{"compound": "delafossite silver gallium oxide", "space_group": "R-3m", "method": "HSE06 hybrid DFT", "remark": "or more", "smallest HSE06-calculated vertical energy difference between the electron band and the next band near the CB edge [eV]": 3}
{"compound": "CaSiTeO6", "space_group": "P312", "method": "HSE06 hybrid DFT", "remark": "or more", "smallest HSE06-calculated vertical energy difference between the electron band and the next band near the CB edge [eV]": 3}
{"compound": "Cd3PI2Cl", "space_group": "Pm", "system": "carriers: both", "method": "HSE06 hybrid DFT", "smallest HSE06-calculated vertical energy difference between the electron band and the next band near the CB edge [eV]": 0.94, "smallest HSE06 direct gap between the first and second conduction bands near the band edge (up to 5 eV) [eV]": 0.94, "smallest principal hole effective mass (HSE06) [m_e]": 0.31, "HSE06-calculated hole mass m_h along the highest-mass direction [m_e]": 7.00, "HSE06 density-of-states hole mass m_dh [m_e]": 1.06, "assured valence-band density of states effective mass at the HSE06 level [m_e]": 1.06}
{"compound": "rock salt indium nitride", "method": "HSE06 hybrid DFT", "remark": "or more", "smallest HSE06-calculated vertical energy difference between the electron band and the next band near the CB edge [eV]": 3, "smallest HSE06 direct gap between the first and second conduction bands near the band edge (up to 5 eV) [eV]": 5.00}
{"compound": "Ra2PrInTe5", "space_group": "Cmc21", "system": "carriers: both", "method": "HSE06 hybrid DFT", "remark": "without spin-orbit coupling", "smallest HSE06-calculated vertical energy difference between the electron band and the next band near the CB edge [eV]": 0.47, "smallest HSE06 direct gap between the first and second conduction bands near the band edge (up to 5 eV) [eV]": 0.47, "smallest principal hole effective mass (HSE06) [m_e]": 0.31, "HSE06-calculated hole mass m_h along the highest-mass direction [m_e]": 1.69, "HSE06 density-of-states hole mass m_dh [m_e]": 0.83, "assured valence-band density of states effective mass at the HSE06 level [m_e]": 0.83}
{"compound": "ZnBeO2", "space_group": "Pna21", "method": "HSE06 hybrid DFT", "remark": "or more", "smallest HSE06-calculated vertical energy difference between the electron band and the next band near the CB edge [eV]": 3}
{"compound": "Cd3SbCl3", "space_group": "Pm", "system": "carriers: both", "method": "HSE06 hybrid DFT", "smallest HSE06-calculated vertical energy difference between the electron band and the next band near the CB edge [eV]": 0.85, "smallest HSE06 direct gap between the first and second conduction bands near the band edge (up to 5 eV) [eV]": 0.85, "smallest principal hole effective mass (HSE06) [m_e]": 0.13, "HSE06-calculated hole mass m_h along the highest-mass direction [m_e]": 3.38, "HSE06 density-of-states hole mass m_dh [m_e]": 0.88, "assured valence-band density of states effective mass at the HSE06 level [m_e]": 0.88}
{"compound": "In2Si2O7", "space_group": "C2/m", "method": "HSE06 hybrid DFT", "remark": "or more", "smallest HSE06-calculated vertical energy difference between the electron band and the next band near the CB edge [eV]": 3}
{"compound": "wurtzite CdS", "space_group": "P63mc", "system": "carriers: electrons", "method": "HSE06 hybrid DFT", "smallest HSE06-calculated vertical energy difference between the electron band and the next band near the CB edge [eV]": 1.56, "smallest HSE06 direct gap between the first and second conduction bands near the band edge (up to 5 eV) [eV]": 1.56}